Computed values

formula & symmetry & system & functional & remark & result & experimental value \\
\hline
CoSCl & C2/m, no. 12 & - & r2SCAN+rVV10 & - & mean atomic volume 17.5 Å3/atom & - \\
CdSnAs2 & Ama2, no. 40 & - & r2SCAN meta-GGA & - & heat of formation -0.17 eV atom⁻¹ & CdSnAs2 (I-42d): formation enthalpy = -60.7 kJ/mol \\
Mg2SnSiAs4 & I-4, no. 82 & -1% (100) biaxial strain & r2SCAN meta-GGA & - & mean atomic volume 25.2 Å3/atom & - \\
NiSnN2 & I-42d & - & MACE-MPA-0 (machine-learned potential) & - & lowest optical-branch frequency at the BZ center (negative for an imaginary mode) 81.21 cm^-1 & - \\
B5P2AsSb2 & Imm2, no. 44 & - & DFT (PBEsol) & without LO-TO splitting & top zone-centre optical mode 720 cm^-1 & - \\
Nb2InC MAX phase & - & - & PET-OMat-S (machine-learned potential) & - & mean atomic volume 16.1 Å3/atom & - \\
KTlBa2Br6 & R3, no. 146 & - & r2SCAN meta-GGA & - & heat of formation -2.18 eV atom⁻¹ & - \\
Cd5SSeTe3 & R3m, no. 160 & R3m site ordering, fraction of unlike pairs = 14% & SevenNet-l3i5 (machine-learned potential) & - & mean atomic volume 32.9 Å3/atom & - \\
MnFe2PdNi2 & Pmmm, no. 47 & - & DFT (PBEsol) & - & longest Pd–neighbour distance in the first coordination sphere 2.601 Å & - \\
Ag3NbSe3Te & R3m, no. 160 & - & DFT (PBEsol) & - & single-crystal elastic constant C13 19.26 GPa; single-crystal elastic constant C33 32.46 GPa; single-crystal elastic constant C44 16.36 GPa; median energy of optical transitions 3.927 eV; ν (Hill average) 0.290; longitudinal wave speed cL in a polycrystal 2.734 km/s & - \\
AgCd2AlS4 & Ama2, no. 40 & - & HSEsol & - & computed Eg 1.83 eV & - \\
Ta2CoNiSi2 & R-3m, no. 166 & - & MGGAC & - & density of states N(E) averaged over approximately EF ± 0.2 eV 0.772 states/eV per atom & - \\
ZnPbSSe & R3m & - & DFT (PBEsol) & - & calculated density 7.263 g/cc; mean nearest-neighbour (NN) spacing 2.662 Å; a-axis lattice constant 3.888 Å; mean distance between the zinc site and the 6 closest atoms 2.644 Å & - \\
MoOs3 & Pmmn, no. 59 & +0.75% (100) biaxial strain & DFT (PBEsol) & - & mean atomic volume 14.4 Å3/atom & - \\
NaAgI6 & P-1, no. 2 & +1.5% (001) biaxial strain & HSE06 hybrid DFT & - & mean atomic volume 47.1 Å3/atom & - \\
Ga5Sn3 & P4/mmm & - & PET-OMAD-S (machine-learned potential) & - & heat of formation 0.04 eV atom⁻¹ & - \\